Simulation summary

compound, space group, case, method, remark, result
ordered CdS0.5Te0.5, "R3m, rhombohedral", +3% [1-100] uniaxial strain, Stillinger-Weber (force field), -, "energy relative to the unstrained cell 5.304 meV/atom; uniaxial stress, positive in tension 1.984 GPa"
ordered In0.5Al0.5As0.5Sb0.5, "Pmm2, orthorhombic", under biaxial strain of +1% in the (001) plane, PBE+D4, -, "energy relative to the unstrained cell 1.311 meV/atom; mean in-plane stress, positive in tension 0.733 GPa"
AlBIn2N4, "I-4, tetragonal", under biaxial strain of +1% in the (001) plane, r²SCAN, -, "energy relative to the unstrained cell 1.738 meV/atom; mean in-plane stress, positive in tension 2.460 GPa"
ordered In0.75Al0.25Sb, "R3m, rhombohedral", under biaxial strain of +1.5% in the (0001) plane, PET-OMat-S (machine-learned potential), -, "energy relative to the unstrained cell 4.129 meV/atom; mean in-plane stress, positive in tension 1.245 GPa"
CoAgAl2, P4/mmm, "-3.6% biaxial strain in the (001) plane, other dimensions held", PET-OMat-S (machine-learned potential), -, "energy relative to the unstrained cell 34.76 meV/atom; mean in-plane stress, positive in tension -12.19 GPa"
layered LiCoO2, R-3m, +4.5% uniaxial strain along [0001], revPBE, -, "energy relative to the unstrained cell 9.566 meV/atom; uniaxial stress, positive in tension 8.318 GPa"
Mg3SSe2, "P3m1, trigonal", "ε = -1.5% along [11-20], all other strain components zero", GGA-PBE, -, "energy relative to the unstrained cell 1.456 meV/atom; uniaxial stress, positive in tension -1.192 GPa"
RuNiGe2, Pmn21, -2% biaxial strain in the (010) plane, PET-OMat-S+D3(BJ) (machine-learned potential), -, "energy relative to the unstrained cell 6.140 meV/atom; mean in-plane stress, positive in tension -3.418 GPa"
ordered Ba0.5Sr0.5ZrO3, "Amm2, orthorhombic", +1% [001] uniaxial strain, rigid-ion Morse (force field), doubtful, "energy relative to the unstrained cell 1.035 meV/atom; uniaxial stress, positive in tension 2.274 GPa"
zinc-blende cadmium selenide, "F-43m, cubic", "ε = +1% along [110], all other strain components zero", LDA, -, "energy relative to the unstrained cell 0.627 meV/atom; uniaxial stress, positive in tension 0.870 GPa"
SnZrSe2Te2, -, "sheet, -1.2% biaxial strain in its plane", PET-OMAD-S (machine-learned potential), -, "energy relative to the unstrained cell 2.344 meV/atom; mean in-plane stress, positive in tension -0.728 N/m"
Cu7Zn, "P2/m, monoclinic", under biaxial strain of -0.8% in the (001) plane, PW91, doubtful: it includes the strain energy of another functional's geometry, energy relative to the unstrained cell 0.696 meV/atom